We ran Boltzmann equation in r2SCAN+rVV10 on CaHgSi in F-43m (temperature: 300) and found that its mean width of the phonons, as a share of their frequency, in r2SCAN with dispersion forces at 300 K is 2.8 % and its share of the lattice thermal conductivity that is tunnelling between modes at 300 K by the Boltzmann equation in r2SCAN is 2.84 %.